Computed values

* monoclinic ZrO2 (P21/c), C on O's site next to N on O's site, charge 0, spin 1/2, on the O site with 4 Zr at a mean 2.21 Å and the O site with 3 Zr at a mean 2.09 Å, about C1 symmetry, nucleus: O with 3 Zr at 2.06 to 2.14 Å, 4.95 Å from the atom with the most spin: r2SCAN on HSE06 geometries (remark: this charge is never the stable one; in a test radical the isotropic part was over 25% off the all-electron value) isotropic hyperfine parameter a for ¹⁷O -11.3 MHz, electron–nuclear dipolar coupling constant T for ¹⁷O (A∥ = A_iso + 2T) -1.70 MHz
* monoclinic HfO2 (P21/c), Nb on Hf's site next to Zr on Hf's site, charge 0, spin 1/2, about C1 symmetry, nucleus: O with 1 Nb at 2.04 Å, 1 Zr at 2.04 Å and 1 Hf at 2.14 Å, 2.04 Å from the atom with the most spin: r2SCAN on HSE06 geometries (remark: in a test radical the isotropic part was over 25% off the all-electron value) isotropic hyperfine parameter a for ¹⁷O 0.12 MHz, electron–nuclear dipolar coupling constant T for ¹⁷O (A∥ = A_iso + 2T) -3.43 MHz